Relaxed structures from a DFT study of interstitial H near the interface of Al2O3 on In0.5Ga0.5As(110)

They can include metastable forms and reference structures, such as a clean host or a free molecule. Learned potentials proposed many of the starting structures, and made any amorphous part.

A periodic cell (Al60As54Ga30H5In24O90, charge -1), relaxed in r2SCAN:
263
Lattice="11.849 0 0 0 12.4576 0 0.4713 -0.3127 30.4117" pbc="T T T"
As 1.695 4.182 0.232
As 1.675 8.31 0.196
As 7.349 8.492 0.213
As 1.687 0.058 0.323
As 7.707 0.023 0.439
As 7.386 4.642 0.393
H 8.431 3.517 0.532
Ga 10.216 2.409 0.559
Ga 3.117 6.264 0.55
Ga 8.838 6.674 0.644
Ga 8.859 10.317 0.724
Ga 2.834 2.158 0.925
Ga 2.77 10.373 0.869
H 8.711 0.79 1.302
In 0.24 8.297 2.403
In 0.314 4.203 2.483
As 10.421 6.24 2.512
In 6.067 8.318 2.488
In 0.265 12.397 2.546
In 6.098 12.427 2.497
In 5.999 4.259 2.621
As 4.467 10.393 2.64
As 10.452 10.353 2.607
As 4.543 2.088 2.666
As 4.413 6.3 2.671
As 10.641 2.067 2.933
As 7.669 -0.013 4.632
As 7.706 4.162 4.624
Ga 9.068 6.254 4.617
As 1.731 8.321 4.609
As 7.681 8.314 4.59
As 1.8 -0.01 4.681
Ga 3.137 2.094 4.716
As 1.793 4.199 4.663
Ga 3.129 6.283 4.732
Ga 3.132 10.373 4.715
Ga 9.066 10.381 4.65
Ga 9.027 2.056 4.769
In 0.155 0.005 6.711
In 6.094 -0.005 6.726
In 0.151 4.144 6.7
In 6.108 4.155 6.719
As 10.405 6.222 6.715
In 0.142 8.308 6.68
In 6.126 8.288 6.702
As 4.519 10.356 6.747
As 10.404 10.387 6.728
As 4.502 2.079 6.783
As 10.399 2.072 6.819
As 4.508 6.232 6.769
As 1.753 -0.013 8.797
As 7.673 -0.006 8.829
Ga 3.109 2.072 8.836
As 1.737 4.141 8.802
As 7.683 4.137 8.827
Ga 3.107 6.217 8.794
Ga 9.058 6.209 8.806
As 1.737 8.292 8.769
As 7.708 8.288 8.793
Ga 3.115 10.362 8.773
Ga 9.045 10.383 8.786
Ga 9.046 2.063 8.872
As 4.483 6.195 10.838
In 6.085 8.26 10.848
As 4.507 10.347 10.803
In 6.064 -0.008 10.899
In 12.006 -0.019 10.874
As 4.465 2.055 10.922
As 10.396 2.055 10.944
In 6.079 4.122 10.902
In 12.011 4.115 10.901
As 10.412 6.195 10.897
In 12 8.288 10.859
As 10.391 10.365 10.85
Ga 8.938 10.372 12.848
As 1.786 -0.07 12.936
Ga 3.13 6.189 12.881
As 1.778 8.274 12.915
Ga 3.181 10.336 12.86
As 7.608 0.005 13.013
Ga 3.139 2.021 13.025
Ga 9.001 2.048 12.996
As 1.788 4.106 12.967
As 7.63 4.13 13.027
Ga 9.026 6.189 12.963
As 7.642 8.246 12.954
In 11.867 -0.108 14.861
As 10.277 10.297 14.862
As 4.598 10.4 14.867
As 10.468 2.051 14.997
In 12.056 4.103 15.044
As 4.394 6.173 14.988
As 10.458 6.183 15.005
In 6.019 8.221 15.029
In 11.969 8.343 14.951
In 6.016 4.095 15.132
As 4.467 2.006 15.168
In 6.249 0.003 15.301
Ga 2.621 6.457 16.685
Ga 3.061 10.341 16.739
As 1.615 -0.088 16.919
Ga 8.915 10.262 16.916
Ga 2.804 2.03 17.022
As 7.927 3.829 16.989
Ga 9.029 6.018 17.001
As 7.576 8.053 17.157
As 1.422 8.51 17.154
Ga 9.604 1.758 17.313
As 1.506 4.26 17.325
As 7.813 -0.022 17.439
H 4.04 10.503 17.974
H 7.168 3.997 18.291
O 3.585 6.608 18.325
O 10.319 9.965 18.275
O 10.827 2.797 18.455
O 9.973 5.521 18.85
O 3.388 1.421 18.9
O 10.451 0.464 19.035
O 4.964 4.026 19.13
Al 11.341 4.417 19.1
Al 10.961 11.32 19.201
Al 2.086 0.114 19.285
Al 3.772 5.244 19.395
Al 3.846 7.809 19.582
Al 7.021 8.406 19.601
O 5.143 8.991 19.562
Al 9.723 9.068 19.706
O 8.03 9.837 19.664
O 0.77 11.152 19.72
O 8.744 7.627 19.867
Al 11.149 1.796 19.973
Al 4.008 2.646 19.999
O 6.251 11.531 20.05
O 2.758 4.044 20.232
Al 8.981 5.991 20.239
O 3.174 11.243 20.236
O 1.087 1.332 20.269
O 2.278 8.324 20.346
Al 4.834 10.583 20.307
O 5.921 2.255 20.401
Al 6.23 3.971 20.384
O 0.685 5.655 20.395
O 7.33 5.347 20.523
O 4.498 6.457 20.525
Al 1.86 10.07 20.523
O 11.27 8.505 20.64
O 10.913 3.571 20.739
O 10.049 10.709 20.75
Al 8.076 11.159 20.748
Al 6.297 0.634 20.759
Al 0.765 7.352 20.885
O 8.027 0.479 21.116
O 6.671 7.902 21.372
Al 1.635 4.569 21.492
Al 5.918 6.273 21.601
O 10.641 1.155 21.699
O 3.526 2.102 21.677
Al 1.833 1.745 21.802
O 5.425 4.453 21.903
O 9.798 5.891 21.856
Al 11.157 9.915 21.962
O 5.222 0.365 22.07
O 1.163 9.924 22.138
O 4.954 10.149 22.079
Al 10.169 4.157 22.241
Al 8.983 1.36 22.253
O 7.734 10.429 22.37
O 1.106 3.16 22.52
Al 6.42 9.211 22.525
O 8.705 3.097 22.595
O 2.603 5.396 22.703
O 0.541 7.029 22.69
O 1.375 0.457 22.952
Al 4.797 1.915 23.009
Al 10.6 7.11 22.982
Al 11.428 0.382 23.08
O 10.39 8.837 23.149
O 5.177 6.544 23.168
Al 4.733 11.56 23.238
Al 4.304 4.976 23.334
O 11.007 11.195 23.291
O 8.907 0.386 23.733
O 11.091 4.346 23.714
Al 1.946 9.609 23.699
O 2.866 8.122 23.795
O 6.423 1.908 23.896
Al 1.936 6.567 23.906
Al 7.937 11.324 23.922
O 4.245 3.367 24.044
O 4.04 0.677 24.135
Al 7.562 3.247 24.107
O 3.196 10.822 24.112
O 6.089 8.705 24.157
O 6.248 11.649 24.179
Al 0.419 2.95 24.308
O 11.141 1.507 24.397
Al 4.494 7.6 24.388
Al 2.305 0.538 24.474
O 6.883 4.717 24.6
O 10.086 6.675 24.596
Al 10.692 9.983 24.587
O 2.024 2.206 24.95
O 3.565 5.972 24.898
O 0.659 9.595 24.875
O 8.842 10.21 24.927
Al 6 0.597 25.318
Al 9.434 1.211 25.295
O 8.785 2.874 25.339
Al 11.199 5.306 25.255
O 0.88 6.357 25.376
Al 3.655 2.75 25.583
O 12.055 3.817 25.846
Al 6.518 8.471 25.871
O 2.011 -0.249 25.999
O 7.701 0.448 26.028
O 7.489 6.977 26.025
Al 3.298 10.995 25.952
Al 9.24 7.007 26.131
O 4.803 8.089 26.11
Al 6.811 5.283 26.229
O 4.979 1.765 26.324
O 4.913 11.441 26.261
O 10.76 10.274 26.364
Al 3.742 5.555 26.634
O 2.94 3.942 26.74
O 2.524 9.621 26.734
Al 0.663 9.851 26.728
O 10.197 5.668 26.752
Al 8.932 10.059 26.752
O 10.023 1.398 26.942
O 7.092 9.784 26.881
O 5.338 5.35 27.049
Al 1.153 6.755 27.135
Al 8.941 3.019 27.152
Al 1.26 3.613 27.252
O 9.406 8.341 27.256
O 7.696 4.306 27.42
O 2.872 6.906 27.429
Al 3.719 8.51 27.493
O 12.118 8.21 27.561
Al 5.729 10.712 27.659
Al 1.693 0.27 27.799
O 0.884 1.938 27.815
Al 7.916 0.328 27.855
O 0.595 11.282 27.905
O 9.054 11.405 27.908
O 0.709 5.223 27.96
Al 4.904 1.178 28.074
O 3.343 0.491 28.181
O 10.338 3.52 28.231
O 6.217 -0.141 28.267
O 7.961 2.031 28.303
Al 10.814 5.191 28.346
Al 11.02 1.827 28.366
O 4.711 9.553 28.433
Al 10.621 8.225 28.601
Al 10.764 11.328 28.615
Al 6.834 3.36 28.771
O 5.334 2.571 28.993
O 10.461 6.592 29.346
O 10.881 0.423 29.381
O 10.564 9.759 29.459
H 4.689 5.939 29.836

A periodic cell (Al60As54Ga30H5In24O90, charge -1), relaxed in r2SCAN:
263
Lattice="11.849 0 0 0 12.4576 0 0.4713 -0.3127 30.4117" pbc="T T T"
As 1.657 4.277 0.19
As 1.63 8.391 0.172
As 7.342 8.473 0.164
As 7.742 0.051 0.421
As 1.642 0.169 0.376
Ga 9.52 2.689 0.517
As 7.649 4.393 0.475
Ga 3.089 6.351 0.513
Ga 8.781 6.606 0.639
Ga 8.875 10.304 0.622
Ga 2.817 2.284 0.901
Ga 2.704 10.448 0.862
H 8.782 0.694 1.346
In 0.25 4.306 2.424
In 0.211 8.404 2.394
In 6.036 8.389 2.434
In 0.128 0.128 2.546
In 6.079 0.065 2.455
As 10.401 6.358 2.516
As 4.528 2.186 2.633
In 6.048 4.331 2.55
As 4.41 6.35 2.616
As 4.441 10.482 2.589
As 10.419 10.453 2.557
As 10.463 2.264 2.754
As 1.734 0.097 4.641
As 7.651 0.096 4.594
As 1.749 4.271 4.607
As 7.657 4.269 4.635
Ga 9.038 6.342 4.609
As 1.72 8.397 4.58
As 7.642 8.402 4.554
Ga 9.023 10.471 4.603
Ga 3.107 2.18 4.68
Ga 9.009 2.19 4.714
Ga 3.112 6.343 4.677
Ga 3.086 10.472 4.661
In 0.127 0.078 6.703
In 6.074 0.077 6.689
In 0.131 4.22 6.669
In 6.067 4.24 6.717
As 4.467 6.312 6.74
As 10.385 6.301 6.702
In 0.124 8.385 6.652
In 6.083 8.374 6.664
As 4.477 10.451 6.704
As 10.374 10.459 6.688
As 10.376 2.149 6.775
As 4.47 2.155 6.755
Ga 3.095 10.431 8.748
As 1.728 0.052 8.786
As 7.651 0.058 8.799
Ga 3.087 2.137 8.815
Ga 9.025 2.129 8.831
As 1.715 4.208 8.778
As 7.66 4.203 8.813
Ga 3.078 6.289 8.773
Ga 9.034 6.277 8.788
As 1.711 8.364 8.752
As 7.674 8.354 8.762
Ga 9.022 10.445 8.757
As 4.462 6.252 10.82
In 6.069 8.315 10.832
In 11.982 8.346 10.848
As 4.489 10.403 10.784
As 10.364 10.418 10.836
In 6.052 0.045 10.882
In 11.984 0.032 10.866
As 4.447 2.106 10.906
As 10.376 2.108 10.908
In 6.058 4.177 10.887
In 11.993 4.17 10.88
As 10.393 6.251 10.883
Ga 3.171 10.383 12.85
Ga 8.926 10.412 12.849
As 1.764 -0.03 12.933
As 1.777 4.148 12.949
Ga 3.115 6.236 12.869
As 1.763 8.322 12.906
As 7.625 8.286 12.946
As 7.594 0.045 13.005
Ga 3.124 2.057 13.014
Ga 8.986 2.089 12.961
As 7.615 4.172 13.01
Ga 9.014 6.233 12.952
In 11.854 -0.081 14.87
As 10.266 10.323 14.872
As 4.593 10.431 14.863
As 10.46 2.087 14.958
In 12.053 4.133 15.031
As 4.377 6.202 14.985
As 10.457 6.216 14.997
In 6.011 8.249 15.03
In 11.973 8.376 14.959
In 5.988 4.118 15.101
As 4.453 2.019 15.166
In 6.256 0.028 15.312
Ga 2.615 6.451 16.704
Ga 3.067 10.35 16.745
As 1.599 -0.095 16.933
Ga 8.928 10.279 16.948
Ga 2.798 2.017 17.033
As 7.903 3.879 16.963
Ga 9.032 6.05 16.993
Ga 9.547 1.848 17.248
As 7.571 8.078 17.166
As 1.43 8.514 17.166
As 1.492 4.246 17.326
As 7.829 0.013 17.46
H 4.052 10.515 17.978
H 7.16 4.017 18.275
O 3.581 6.578 18.348
O 10.32 9.938 18.316
O 10.803 2.747 18.453
O 3.393 1.392 18.911
O 9.972 5.489 18.851
O 10.43 0.406 19.135
O 4.975 3.995 19.15
Al 11.328 4.369 19.088
Al 2.091 0.085 19.299
Al 10.972 11.282 19.252
Al 3.78 5.211 19.415
Al 3.852 7.779 19.605
Al 7.027 8.381 19.623
O 5.147 8.964 19.58
Al 9.729 9.03 19.743
O 8.043 9.806 19.714
O 0.79 11.112 19.742
O 8.742 7.587 19.873
Al 11.142 1.754 19.993
Al 4.02 2.608 20.015
O 6.276 11.501 20.074
O 2.766 4.004 20.24
Al 8.989 5.952 20.247
O 1.092 1.3 20.285
Al 4.853 10.56 20.325
O 3.191 11.216 20.262
O 5.942 2.22 20.41
Al 6.236 3.936 20.406
O 0.698 5.622 20.411
O 2.284 8.296 20.371
O 7.337 5.309 20.545
O 4.508 6.427 20.544
Al 1.878 10.043 20.558
O 10.916 3.532 20.737
O 11.261 8.451 20.693
Al 6.327 0.604 20.781
O 10.065 10.659 20.806
Al 8.106 11.123 20.803
Al 0.775 7.313 20.904
O 8.047 0.44 21.175
O 6.676 7.869 21.398
Al 1.639 4.527 21.498
Al 5.926 6.236 21.624
O 3.542 2.067 21.699
O 10.669 1.144 21.765
Al 1.845 1.707 21.815
O 5.424 4.413 21.92
O 9.816 5.85 21.858
Al 11.166 9.874 22.017
O 5.247 0.34 22.091
O 4.977 10.121 22.095
O 1.171 9.889 22.173
Al 9.007 1.322 22.307
Al 10.184 4.115 22.25
O 7.762 10.388 22.424
O 1.12 3.121 22.537
O 8.726 3.058 22.637
Al 6.435 9.179 22.555
O 2.611 5.356 22.707
O 0.552 6.993 22.707
O 1.394 0.423 22.976
Al 4.822 1.886 23.034
Al 10.61 7.08 22.982
Al 11.448 0.352 23.134
O 5.189 6.49 23.199
O 10.413 8.806 23.22
Al 4.299 4.93 23.346
O 11.033 11.162 23.347
Al 4.757 11.531 23.25
O 11.105 4.281 23.726
Al 1.954 9.571 23.732
O 8.947 0.352 23.791
O 2.866 8.081 23.819
O 6.449 1.87 23.928
Al 1.939 6.519 23.914
Al 7.96 11.305 23.969
O 4.266 3.33 24.075
O 3.212 10.785 24.12
O 4.073 0.64 24.159
Al 7.608 3.189 24.158
O 6.085 8.663 24.181
O 6.266 11.609 24.202
Al 0.441 2.905 24.337
Al 4.49 7.543 24.411
Al 2.336 0.511 24.486
O 11.181 1.444 24.485
O 6.951 4.665 24.647
O 10.076 6.6 24.571
Al 10.715 9.974 24.656
O 3.551 5.92 24.913
O 0.656 9.564 24.921
O 2.05 2.172 24.969
O 8.89 10.198 24.981
Al 6.003 0.558 25.347
Al 11.204 5.25 25.256
Al 9.478 1.15 25.387
O 8.832 2.811 25.403
O 0.876 6.312 25.373
Al 3.671 2.722 25.622
O 12.072 3.775 25.866
Al 6.505 8.403 25.89
O 7.711 0.392 26.046
O 7.485 6.926 26.046
Al 3.333 10.959 25.952
O 2.06 12.184 26.011
Al 9.234 6.949 26.093
O 4.809 8.006 26.134
Al 6.823 5.226 26.273
O 4.935 11.423 26.28
O 5.005 1.745 26.358
O 10.802 10.326 26.496
Al 3.732 5.497 26.652
O 10.206 5.644 26.741
O 2.587 9.546 26.691
O 2.923 3.89 26.779
Al 0.763 9.772 26.75
Al 8.862 9.995 26.779
O 7.063 9.724 26.891
O 5.329 5.278 27.045
O 10.005 1.282 27.089
Al 1.162 6.694 27.127
Al 8.94 2.995 27.202
O 9.434 8.304 27.187
Al 1.234 3.553 27.305
O 2.873 6.855 27.446
O 7.717 4.298 27.492
O 12.137 8.157 27.538
Al 3.741 8.447 27.516
Al 5.728 10.691 27.687
Al 1.733 0.248 27.806
Al 7.929 0.301 27.868
O 0.841 1.882 27.905
O 0.752 11.178 27.91
O 9.007 11.335 27.919
O 0.702 5.193 27.968
Al 4.937 1.184 28.119
O 3.37 0.506 28.211
O 10.37 3.507 28.189
O 6.227 -0.169 28.298
O 7.93 2.003 28.304
Al 10.807 5.174 28.336
Al 10.804 11.131 28.293
O 4.708 9.524 28.443
Al 10.97 1.809 28.576
Al 10.627 8.157 28.564
Al 6.881 3.347 28.883
O 5.361 2.564 29.066
O 11.03 0.127 29.303
O 10.446 6.56 29.334
O 10.569 9.704 29.368
H 4.642 6.048 29.781
H 11.793 0.03 29.924

A periodic cell (Al60As54Ga30H5In24O90, charge +1), relaxed in HSE06:
263
Lattice="11.849 0 0 0 12.4576 0 0.4713 -0.3127 30.4117" pbc="T T T"
As 1.652 8.248 0.203
As 7.383 8.248 0.192
As 1.641 12.391 0.315
As 7.828 4.118 0.417
Ga 3.265 6.399 0.534
Ga 9.081 1.885 0.623
As 1.952 4.146 0.623
Ga 8.915 6.429 0.644
Ga 8.978 10.011 0.717
Ga 2.793 10.289 0.849
As 7.772 12.257 0.836
Ga 2.89 1.899 0.968
H 8.608 12.275 2.103
In 6.174 4.154 2.506
In 0.312 8.208 2.472
In 6.14 8.219 2.507
In 0.206 12.336 2.532
As 10.492 1.986 2.621
In 0.157 4.112 2.576
As 4.514 6.172 2.636
As 10.446 6.212 2.566
As 4.455 10.24 2.634
As 10.485 10.224 2.639
As 4.541 2.085 2.711
In 5.914 12.36 2.746
As 7.69 4.094 4.634
As 1.762 8.21 4.646
As 7.672 8.239 4.628
Ga 9.027 2.003 4.669
As 1.737 4.106 4.668
Ga 3.153 6.16 4.701
Ga 9.058 6.179 4.662
Ga 3.103 10.293 4.717
Ga 9.049 10.299 4.681
As 1.753 12.381 4.652
As 7.652 12.376 4.706
Ga 3.091 2.025 4.758
In 0.146 -0.062 6.728
As 10.395 2.004 6.73
In 0.132 4.085 6.745
In 6.09 4.084 6.732
As 10.395 6.16 6.737
In 0.137 8.231 6.706
In 6.08 8.23 6.723
As 4.492 10.309 6.742
As 10.408 10.318 6.73
In 6.072 -0.063 6.805
As 4.48 2.016 6.792
As 4.493 6.151 6.753
As 1.728 -0.063 8.803
Ga 9.031 2.012 8.819
As 1.714 4.09 8.821
As 7.665 4.082 8.816
Ga 3.083 6.165 8.796
Ga 9.028 6.163 8.822
As 1.719 8.241 8.78
As 7.671 8.239 8.795
Ga 3.091 10.315 8.786
Ga 9.028 10.323 8.796
As 7.665 -0.059 8.86
Ga 3.082 2.022 8.857
As 4.471 6.158 10.825
As 4.489 10.315 10.806
In 11.979 -0.059 10.886
In 6.04 -0.043 10.928
As 4.447 2.018 10.923
As 10.379 2.016 10.894
In 6.054 4.082 10.892
In 11.981 4.081 10.919
As 10.391 6.161 10.896
In 6.059 8.229 10.864
In 11.977 8.25 10.871
As 10.373 10.324 10.854
As 1.75 -0.092 12.942
Ga 3.108 6.171 12.876
As 1.755 8.254 12.911
Ga 3.156 10.32 12.872
Ga 8.91 10.349 12.857
As 7.583 -0.019 13.024
Ga 3.108 1.995 13.029
Ga 8.974 2.025 12.956
As 1.765 4.088 12.966
As 7.602 4.105 13
Ga 8.992 6.167 12.958
As 7.611 8.225 12.961
In 11.84 -0.116 14.879
As 10.454 2.051 14.943
In 11.938 8.324 14.936
As 10.263 10.288 14.863
As 4.577 10.388 14.88
In 12.031 4.105 15.039
As 4.37 6.163 14.984
As 10.428 6.174 14.989
In 5.993 8.212 15.042
In 5.979 4.083 15.092
As 4.447 1.993 15.158
In 6.224 -0.009 15.317
Ga 2.594 6.456 16.692
Ga 3.012 10.301 16.736
As 1.61 -0.096 16.912
As 7.879 3.869 16.944
Ga 8.917 10.275 16.93
Ga 2.787 2.029 17.018
Ga 8.995 6.051 16.99
As 1.361 8.486 17.143
Ga 9.511 1.826 17.221
As 7.557 8.087 17.165
As 1.471 4.252 17.326
As 7.804 -0.003 17.44
H 3.961 10.415 18.006
H 7.114 3.98 18.245
O 3.569 6.634 18.327
O 10.313 9.966 18.295
O 10.741 2.778 18.415
O 9.937 5.528 18.828
O 3.378 1.444 18.891
Al 11.275 4.386 19.027
O 10.441 0.443 19.056
O 4.962 4.055 19.131
Al 10.967 11.318 19.211
Al 2.081 0.128 19.276
Al 3.773 5.277 19.396
Al 3.841 7.841 19.574
Al 7.016 8.438 19.611
O 5.143 9.018 19.583
Al 9.713 9.091 19.73
O 8.025 9.863 19.691
O 0.777 11.162 19.725
Al 11.133 1.792 19.929
O 8.735 7.65 19.858
Al 4.002 2.675 19.98
O 6.244 11.557 20.068
O 2.763 4.075 20.227
Al 8.973 6.018 20.228
O 1.078 1.348 20.252
Al 4.833 10.605 20.328
O 3.18 11.276 20.253
O 5.912 2.292 20.416
Al 6.216 4.009 20.39
O 0.715 5.718 20.429
O 2.281 8.366 20.35
O 7.324 5.375 20.525
O 4.501 6.491 20.517
Al 1.871 10.103 20.535
O 10.916 3.593 20.691
O 11.252 8.518 20.688
Al 6.294 0.667 20.753
O 10.047 10.719 20.771
Al 8.075 11.189 20.765
Al 0.776 7.396 20.905
O 8.021 0.513 21.108
O 6.676 7.938 21.387
Al 1.644 4.617 21.478
Al 5.917 6.314 21.595
O 10.646 1.196 21.68
O 3.525 2.13 21.662
Al 1.833 1.779 21.769
O 9.805 5.926 21.843
O 5.426 4.495 21.913
Al 11.155 9.936 21.977
O 5.229 0.408 22.081
O 1.163 9.955 22.149
O 4.955 10.182 22.107
Al 8.991 1.401 22.219
Al 10.192 4.193 22.195
O 7.727 10.477 22.4
O 1.12 3.194 22.499
Al 6.428 9.245 22.541
O 8.725 3.137 22.589
O 2.597 5.43 22.719
O 0.549 7.087 22.721
Al 11.446 0.413 23.037
O 1.392 0.508 22.953
Al 4.799 1.97 22.974
Al 10.605 7.152 22.972
O 5.171 6.586 23.163
O 10.4 8.877 23.195
Al 4.739 11.603 23.237
Al 4.296 5.023 23.32
O 11.021 11.237 23.297
O 8.91 0.432 23.701
O 11.11 4.385 23.672
Al 1.936 9.658 23.708
O 2.865 8.178 23.833
O 6.429 1.973 23.879
Al 1.939 6.615 23.907
Al 7.929 11.38 23.946
O 4.251 3.41 24.028
Al 7.584 3.302 24.091
O 3.173 10.9 24.122
O 4.063 0.745 24.154
Al 0.431 2.987 24.242
O 6.109 8.725 24.177
O 6.23 11.69 24.203
O 11.156 1.552 24.344
Al 4.502 7.641 24.391
Al 2.322 0.567 24.474
O 10.09 6.697 24.592
Al 10.699 10.041 24.601
O 6.912 4.743 24.656
O 3.576 6.022 24.9
O 0.676 9.687 24.914
O 2.025 2.239 24.973
O 8.852 10.288 24.961
Al 6.007 0.698 25.243
Al 9.489 1.276 25.203
Al 11.197 5.334 25.212
O 8.803 2.912 25.334
O 0.883 6.37 25.384
Al 3.684 2.771 25.553
O 12.026 3.826 25.799
Al 6.526 8.491 25.891
O 2.04 -0.196 26.031
O 7.7 0.475 25.951
Al 3.29 11.01 25.954
O 7.5 6.996 26.066
Al 9.249 7.018 26.128
O 4.796 8.152 26.118
O 5.002 1.792 26.33
Al 6.828 5.294 26.285
O 4.884 11.43 26.322
O 10.757 10.298 26.388
Al 3.769 5.605 26.622
O 2.979 3.976 26.711
O 10.189 5.643 26.73
O 2.497 9.697 26.82
Al 0.639 9.924 26.765
Al 8.958 10.083 26.778
O 10.077 1.403 26.851
O 7.113 9.798 26.916
Al 8.957 3.026 27.134
Al 1.294 3.637 27.119
O 5.351 5.417 27.08
Al 1.163 6.777 27.13
O 9.428 8.35 27.263
O 2.877 6.942 27.432
O 7.71 4.283 27.477
Al 3.715 8.551 27.502
O 12.14 8.242 27.577
Al 7.888 0.319 27.71
Al 5.726 10.705 27.684
Al 1.745 0.328 27.785
O 0.931 2 27.825
O 0.742 5.2 27.936
O 0.495 11.463 27.951
O 9.049 11.455 27.967
Al 4.943 1.193 28.069
Al 11.062 1.843 28.21
O 6.256 -0.146 28.288
O 3.358 0.586 28.262
O 8.033 1.963 28.265
O 10.377 3.488 28.296
Al 10.84 5.184 28.304
O 4.72 9.545 28.485
Al 10.643 8.229 28.59
Al 10.706 11.465 28.745
Al 6.943 3.29 28.845
O 5.425 2.541 29.026
O 10.517 6.574 29.323
O 10.695 0.696 29.476
O 10.581 9.794 29.458
H 4.716 5.904 29.74
H 1.545 3.638 29.821
